First-principles data

According to rev-vdW-DF2, a 4-atom In cluster on bare α-Al2O3(0001) (unreacted with the surface) (remark: the same calculation in r2SCAN+rVV10 missed its lab check; the flat form isn't level) has an energy of the heaped or upright form less the flat-lying form of 0.60 eV.